{"formula": "Ca2MgTe2S", "sg": "Immm", "xc": "SevenNet-0 (machine-learned potential)", "remark": "without LO-TO splitting", "highest optical phonon frequency at Γ [1/cm]": 240}
{"formula": "Zn4Se3Te", "sg": "P3m1", "xc": "PET-MAD-S 1.6 (machine-learned potential)", "remark": "without LO-TO splitting", "highest optical phonon frequency at Γ [1/cm]": 235}
{"formula": "Cs6Te2SeS", "sg": "P3, trigonal", "case": "constrained to the Fr6Te2SeS lattice", "xc": "r²SCAN", "remark": "without LO-TO splitting", "highest optical phonon frequency at Γ [1/cm]": 364}
{"formula": "Zr2Ti3VO2", "sg": "Imm2", "case": "-3.6% uniaxial strain along [010], other dimensions held", "xc": "r²SCAN", "remark": "without LO-TO splitting", "highest optical phonon frequency at Γ [1/cm]": 564}
{"formula": "Ba2CaSnTe4", "sg": "P2/m, monoclinic", "xc": "PET-OMat-S (machine-learned potential)", "remark": "without LO-TO splitting", "highest optical phonon frequency at Γ [1/cm]": 160}
{"formula": "AuCuSb", "sg": "F-43m, cubic", "xc": "LDA", "remark": "without LO-TO splitting", "highest optical phonon frequency at Γ [1/cm]": 165}
{"formula": "ScCdNi4", "sg": "F-43m, cubic", "case": "+2% axial strain in the [001] direction", "xc": "MACE-MPA-0 (machine-learned potential)", "remark": "without LO-TO splitting", "highest optical phonon frequency at Γ [1/cm]": 274}
{"formula": "SnPbGe2Si8", "sg": "P1, triclinic", "case": "ε_biax = +2.4% in the (010) plane", "xc": "r²SCAN", "remark": "without LO-TO splitting", "highest optical phonon frequency at Γ [1/cm]": 477}